With r2SCAN meta-GGA, we obtain for a neutral Al-on-Pt antisite defect in Pt$_2$CuAl$_6$ in Immm (36-atom simulation cell) a density of states within about 0.4 eV of the Fermi level of 0.344 states/eV per atom.
With r2SCAN meta-GGA, we obtain for a neutral Hf self-interstitial in Hf$_2$Ti$_4$In$_2$C in I4/mmm (36 atoms per supercell, pure elements as reference) a defect formation energy of 4.50 eV.
With r2SCAN meta-GGA, we obtain for a (0001) slab of Sc$_4$HfAl$_2$ in R$\bar{3}$m (thickness t = 7.3 Å) a work function of 2.83 eV.
Calculations on Cs$_2$AuAs in Cmcm with HSE06 hybrid DFT yield a bulk modulus of 17 GPa.